Computed values

1. 4H-SiC [P6₃mc], platinum interstitial, 4H polytype, charge -2, atom: Si with 2 C at 1.83 to 1.87 Å, 1 Pt at 2.15 Å and 3 Si at 2.42 to 2.59 Å, 2.1 Å from the defect: PBEsol ΔSCF on r2SCAN geometries (remark: such values missed their lab check; the frozen core may make Si's shifts 10 to 20% too large) core-level Si 2p binding-energy shift (relative to the same site in the perfect crystal) -2.14 eV, core-level Si 2p binding-energy shift (relative to the mean over Si's sites in the perfect crystal) -2.16 eV
2. HfO₂/SiO₂/(001) Si heterostructure, Si atom (bonded to 1 H at 1.49 Å, 2 O at 1.63 Å and 1 Si at 2.44 Å; bonded to the added H; 0.5 Å into the amorphous SiO2 from the Si/SiO2 interface at the channel's upper face) at interstitial H (charge 0; spin moment 1 μB; 1.4 Å into the amorphous SiO2 from the Si/SiO2 interface at the channel's upper face) in a stack: HSE06 ΔSCF (remark: atoms' shifts narrowly missed their lab check; one small model of the interface; the mean of any spin-split line; the frozen core made Si's shifts 12% too large in test molecules) core-level Si 2p binding-energy shift (relative to the same atom without the defect) 0.14 eV